First-principles data

Within r2SCAN ΔSCF, the metal atom (of those within 4 Å) whose 1s level changes most at interstitial H (charge +1) in amorphous oxide with a metal composition of In:Ga:Zn = 2:3:1 (remark: not checked against measurements; a learned potential made the glass; without the cell's charged background, about 0.2 eV higher per unit of positive charge) is found to have a Ga 2p ⟨ΔEb⟩ over 5 Ga sites (zero at the mean Ga binding energy of the film without defects) of 0.31 eV, a minimum Ga 2p core-level shift (CLS) across 5 Ga sites, referenced to the mean Ga binding energy in the defect-free film of -0.05 eV and a XPS binding-energy shift of Ga 2p from the gallium average in the defect-free film (highest value among 5 sites where the probed atom is Ga) of 0.52 eV.
The nearest metal to an H on metal at an O vacancy holding one H (charge -1; with two electrons trapped on metals) in amorphous oxide with a metal composition of In:Ga:Zn = 1:2:1 was studied in LAK ΔSCF on r2SCAN geometries (remark: not checked against measurements; a learned potential made the glass; without the cell's charged background, about 0.2 eV higher per unit of positive charge; some sites may ionize in a larger cell; some sites aren't minima in HSE06; some sites include a lasting rearrangement of the glass; most sites are probably less stable than at charge +1), where its Ga 2p ⟨ΔEb⟩ over 8 Ga sites (zero at the mean Ga binding energy of the film without defects) equals -0.31 eV, its minimum Ga 2p core-level shift (CLS) across 8 Ga sites, referenced to the mean Ga binding energy in the defect-free film equals -0.62 eV and its XPS binding-energy shift of Ga 2p from the gallium average in the defect-free film (highest value among 8 sites where the probed atom is Ga) equals -0.10 eV.